DFT results

With PBEsol on HSE06 geometries, we obtain for the vacancy–boron complex (V_Al–B_Al) in AlN (charge 0, spin 3/2, about C1 symmetry, nucleus: N with 3 Al at 1.85 Å, 3.42 Å from the atom with the most spin) an isotropic ¹⁴N hyperfine coupling a of 7.30 MHz, an axial ¹⁴N hyperfine coupling b (A∥ = a + 2b) of 7.20 MHz, a quadrupole coupling eQVzz/h of ¹⁴N of 3.02 MHz and a net spin on the atom (in its Voronoi cell) of 0.488 electrons.
With r2SCAN on HSE06 geometries, we obtain for titanium at an interstitial site in beta-Si₃N₄ (charge +2, spin 1, about S6 symmetry, nucleus: N with 3 Si at 1.77 to 1.78 Å and 1 Ti at 2.39 Å, 2.39 Å from the atom with the most spin, mean of 6 alike) (remark: in a test radical the isotropic part was over 25% off the all-electron value) an isotropic ¹⁴N hyperfine coupling a of -0.20 MHz and an axial ¹⁴N hyperfine coupling b (A∥ = a + 2b) of -0.15 MHz.
With DFT-HSE06, we obtain for a nitrogen–gallium divacancy (V_N–V_Ga) in GaN (charge +1, spin 1/2, about C1 symmetry, nucleus: N with 3 Ga at 1.85 to 1.87 Å, 3.45 Å from the atom with the most spin, mean of 2 alike) an isotropic ¹⁴N hyperfine coupling a of 4.15 MHz, an axial ¹⁴N hyperfine coupling b (A∥ = a + 2b) of 1.62 MHz, a quadrupole coupling eQVzz/h of ¹⁴N of -1.93 MHz, a field-gradient asymmetry η of 0.10, a net spin on the atom (in its Voronoi cell) of 0.029 electrons and a net s spin on the atom (in its PAW sphere) of 0.002 electrons.
Calculations on the vacancy–nitrogen complex (V_Si–N_C) in 4H-SiC (4H polytype, charge -1, spin 1, on the hexagonal site of C and the quasi-cubic site of Si, about Cs symmetry, nucleus: N with 3 Si at 1.76 to 1.77 Å, part of the defect, 3.46 Å from the atom with the most spin) with DFT-HSE06 yield an isotropic ¹⁴N hyperfine coupling a of -0.95 MHz, an axial ¹⁴N hyperfine coupling b (A∥ = a + 2b) of -0.02 MHz, a quadrupole coupling eQVzz/h of ¹⁴N of -2.66 MHz, a field-gradient asymmetry η of 0.10, a net spin on the atom (in its Voronoi cell) of 0.002 electrons and a net s spin on the atom (in its PAW sphere) of -0.001 electrons.